Formula & Symmetry & Case & Theory & Energy of formation [eV] \\
\hline
ordered Ge₀.₄Si₀.₆ & Cm, #8 & neutral Ge vacancy defect (site 3 of 4), 30-site supercell, μ_Ge at the Ge-rich limit & r²SCAN & 3.8 \\